DFT results

[DFT (r2SCAN)] La2RhCuZn4 (Amm2, no. 38): Bader volume averaged over La sites = 22.3 Å3, Bader volume averaged over Rh sites = 21.3 Å3, Bader volume averaged over Cu sites = 16.6 Å3, Bader volume averaged over Zn sites = 18.0 Å3
[r2SCAN+U] Mo6O11 (P-1, no. 2): mean atomic volume = 11.8 Å^3/atom
[DFT (r2SCAN)] Ba2NF (R3m, no. 160): average net Bader charge per Ba atom = 1.36 e, average net Bader charge per N atom = -1.83 e, average net Bader charge per F atom = -0.90 e
[r2SCAN+U] Na2CaUCl8 (P2/m, no. 10): electron effective mass along b = 15 m₀, conduction-band effective mass at 2° from [101] = 20 m₀